(10-10)-oriented hexagonal GaInO3 surface (space group P6_3/mmc) by r2SCAN+rVV10 => E_vac − E_CBM (semilocal DFT) 4.28 eV, ionization potential (semilocal DFT) 6.63 eV
(21-34)-oriented rhombohedral ScHo3O6 surface (space group R-3) by DFT (r2SCAN) (remark: 4f levels left out) => E_vac − E_CBM (semilocal DFT) 0.57 eV, ionization potential (semilocal DFT) 5.64 eV
chromatite (calcium chromate), (100) facet by r2SCAN+rVV10 => E_vac − E_CBM (semilocal DFT) 5.31 eV, ionization potential (semilocal DFT) 7.88 eV
CdC2S2O6F6 (space group R-3), (0001) surface by r2SCAN+rVV10 => E_vac − E_CBM (semilocal DFT) 2.12 eV, ionization potential (semilocal DFT) 8.00 eV
(001)-oriented monoclinic MoSb2O6 surface (space group C2/m) by r2SCAN+rVV10 (remark: the crystal distorts in a learned potential) => E_vac − E_CBM (semilocal DFT) 4.84 eV, ionization potential (semilocal DFT) 6.63 eV
Ag2HgGeTe2Se2 (space group C2), (100) surface by r2SCAN+rVV10 => E_vac − E_CBM (semilocal DFT) 4.62 eV, ionization potential (semilocal DFT) 4.87 eV
BiTa2O6F (space group Imma), (110) surface by r2SCAN+rVV10 (remark: the crystal distorts in a learned potential) => E_vac − E_CBM (semilocal DFT) 4.53 eV, ionization potential (semilocal DFT) 7.36 eV
AuScO2 (space group P63/mmc), (10-10) surface by r2SCAN+rVV10 => E_vac − E_CBM (semilocal DFT) 3.05 eV, ionization potential (semilocal DFT) 5.25 eV
(010)-oriented orthorhombic Cr2PrLaO6 surface (space group Pmc2_1) by r2SCAN+rVV10 (remark: 4f levels left out) => E_vac − E_CBM (semilocal DFT) 2.52 eV, ionization potential (semilocal DFT) 4.99 eV
(01-12)-oriented rhombohedral SrBa2TeO6 surface (space group R-3) by DFT (r2SCAN) (remark: from the mean of two faces 0.8 eV apart; about 1.3 eV less on a face of like energy) => E_vac − E_CBM (semilocal DFT) 0.48 eV, ionization potential (semilocal DFT) 4.84 eV
(10-14)-oriented rhombohedral sodium lutetium sulfide surface (space group R-3m) by r2SCAN+rVV10 (remark: about 0.5 eV less on a face of like energy) => E_vac − E_CBM (semilocal DFT) 2.84 eV, ionization potential (semilocal DFT) 5.44 eV
(10-14)-oriented rhombohedral NiGeB2O6 surface (space group R-3) by r2SCAN+U => E_vac − E_CBM (semilocal DFT) 3.89 eV, ionization potential (semilocal DFT) 8.31 eV
(011)-oriented orthorhombic calcium thiogallate surface (space group Cccm) by r2SCAN+rVV10 => E_vac − E_CBM (semilocal DFT) 3.75 eV, ionization potential (semilocal DFT) 6.77 eV
(001)-oriented orthorhombic nickel tellurite surface (space group Pnma) by r2SCAN+U => E_vac − E_CBM (semilocal DFT) 2.86 eV, ionization potential (semilocal DFT) 5.75 eV
(21-34)-oriented rhombohedral ErSm3O6 surface (space group R-3) by DFT (r2SCAN) (remark: about 0.3 eV less on a face of like energy; 4f levels left out) => E_vac − E_CBM (semilocal DFT) 0.57 eV, ionization potential (semilocal DFT) 5.16 eV
(010)-oriented orthorhombic HgMgSe2 surface (space group Pmn2_1) by DFT (r2SCAN) => E_vac − E_CBM (semilocal DFT) 5.08 eV, ionization potential (semilocal DFT) 5.95 eV